DFT results

Compound	System	Functional	Remark	Result
hydroxyl-terminated α-Al<sub>2</sub>O<sub>3</sub>(0001) at a bridging OH coverage of 15.3 nm⁻²	F atom (bonded to Mo) of intact adsorbed MoF6, adsorption density 0.73 nm⁻²	r2SCAN+rVV10	a bond of the surface opens	internuclear distance of the fluorine-molybdenum bond 1.83 Å; vertical distance above the highest heavy atom of the adsorbate-free surface 4.2 Å
OH-terminated m-HfO<sub>2</sub>(-111) (terminal OH: 2.3 nm⁻², bridging OH: 2.3 nm⁻²)	F atom (in F4HMoO; bonded to Mo, and to Hf of the surface; one of 2 alike) of the adsorbed product of the step O-MoF5* + H2O → O-MoF4(OH)* + HF (earlier: MoF6 binds at O-H and loses F as HF), adsorption density 0.76 nm⁻²	r2SCAN+rVV10	the product may have lower forms	internuclear distance of the fluorine-molybdenum bond 2.17 Å; interatomic distance of the F-Hf bond (adsorbate to substrate) 2.14 Å; vertical distance above the highest heavy atom of the adsorbate-free surface -0.2 Å